Within PBEsol, Co4 Mg1 Sc1 [F-43m, cubic] is found to have a density of states within about 0.4 eV of the Fermi level of 1.147 states/eV per atom, a spin polarisation near the Fermi level of -51.61 %, a shear modulus (Hill average) of 54.86 GPa, a Young's modulus (Hill average) of 145.9 GPa, an elastic constant C11 of 194.7 GPa and an elastic constant C12 of 117.5 GPa. Within r2SCAN, As6 Ge3 Mg1 Zn2 [C2, monoclinic] is found to have a density of states within about 0.4 eV of the Fermi level of 0.085 states/eV per atom. Zr2CrPt [Cmmm] was studied in vdW-DF2, where its density of states within about 0.4 eV of the Fermi level equals 0.804 states/eV per atom, its spin polarisation near the Fermi level equals -26.17 % and its largest spin moment on one atom equals 0.704 μB. Within M06-SX, Al9 Sr1 Y2 [R-3m, rhombohedral] (constrained to the LaY<sub>2</sub>Al<sub>9</sub> lattice) is found to have a density of states within about 0.4 eV of the Fermi level of 0.328 states/eV per atom. ordered Ba<sub>0.5</sub>Sr<sub>0.5</sub>AgGe<sub>3</sub> [Amm2, orthorhombic] was studied in r2SCAN, where its density of states within about 0.4 eV of the Fermi level equals 0.268 states/eV per atom, its highest zone-centre vibration of the computed cell equals 207.2 cm⁻¹ and its energy of mixing from SrAgGe3 and BaAgGe3 in the I4mm structure equals 1.762 meV/atom. Bi1 Cd1 Sb1 Sn1 [Cm, monoclinic] was studied in rev-vdW-DF2, where its density of states within about 0.4 eV of the Fermi level equals 0.323 states/eV per atom. P1 S2 Sc3 [C2/m, monoclinic] was studied in r2SCAN, where its density of states within about 0.4 eV of the Fermi level equals 0.440 states/eV per atom and its highest zone-centre vibration of the computed cell equals 355.9 cm⁻¹. Nb1 Ti5 [P6/mmm, hexagonal] was studied in PBEsol, where its density of states within about 0.4 eV of the Fermi level equals 1.284 states/eV per atom, its shear modulus (Hill average) equals 42.36 GPa, its Young's modulus (Hill average) equals 114.6 GPa, its elastic constant C11 equals 187.9 GPa, its elastic constant C12 equals 124.8 GPa and its elastic constant C13 equals 69.47 GPa. Within rVV10, La10CuAu [I4/mmm] is found to have a density of states within about 0.4 eV of the Fermi level of 1.472 states/eV per atom. Within r²SCAN+SOC, TaNb3V4Al4 [Pmm2] (+1% biaxial strain in the (001) plane, other dimensions held) is found to have a density of states within about 0.4 eV of the Fermi level of 0.828 states/eV per atom, an energy relative to the unstrained cell of 3.757 meV/atom and a mean in-plane stress, positive in tension of 3.864 GPa. As1 Ga1 In3 N2 Sb1 [Cm, monoclinic] was studied in r²SCAN+SOC, where its density of states within about 0.4 eV of the Fermi level equals 0.092 states/eV per atom. Within rMS-RPBEl, As2 Au1 Ba2 Cu1 [Amm2, orthorhombic] is found to have a density of states within about 0.4 eV of the Fermi level of 0.171 states/eV per atom. N6 Ti1 W5 [P-6m2, hexagonal] was studied in HSE06, where its density of states within about 0.4 eV of the Fermi level equals 0.350 states/eV per atom. Within r2SCAN, Ba4Sc4As3P [I4mm] is found to have a density of states within about 0.4 eV of the Fermi level of 0.884 states/eV per atom, a highest zone-centre vibration of the computed cell of 297.1 cm⁻¹ and an energy of mixing from BaScAs and BaScP in the P4/nmm structure of 1.048 meV/atom. Within PBEsol, ordered W<sub>0.5</sub>Mo<sub>0.5</sub>Si<sub>1.75</sub>Ge<sub>0.25</sub> [I4mm, tetragonal] is found to have a density of states within about 0.4 eV of the Fermi level of 0.138 states/eV per atom, a shear modulus (Hill average) of 190.4 GPa, a Young's modulus (Hill average) of 443.7 GPa, a highest zone-centre vibration of the computed cell of 435.9 cm⁻¹, an energy of mixing from WMoGe4 and WMoSi4 in the P4/mmm structure of 7.932 meV/atom and a Poisson's ratio (Hill average) of 0.165. Co2 Mo1 Ti3 [P4/mmm, tetragonal] was studied in r2SCAN, where its density of states within about 0.4 eV of the Fermi level equals 0.875 states/eV per atom and its highest zone-centre vibration of the computed cell equals 321.7 cm⁻¹.